DFT results

crystal  space group  functional  wire-grid PER at 365 nm [dB]  wire-grid polarizer transmittance at 365 nm [%]
MgCu2-type ZrV2  -  Meep, on r2SCAN  31.8  68
orthorhombic Sc5Ir2Ga5  Immm, #71  Meep, on r2SCAN  30.8  65
tetragonal Zr2P3S  P4mm, #99  Meep, on r2SCAN+rVV10  33.8  64
hexagonal HfMn6Ge6  P6/mmm, #191  Meep, on r2SCAN  35.3  64
LiGaGe  P63mc  Meep, on r2SCAN  42.4  65
tetragonal PrPd4Sb2  P42/mnm, #136  Meep, on r2SCAN  21.0  64
Cu3In3O8  P-1  Meep, on r2SCAN+rVV10 with the gap of HSE06  6.6  78
cubic Ca6BiO8  Fm-3m, #225  Meep, on r2SCAN  1.7  89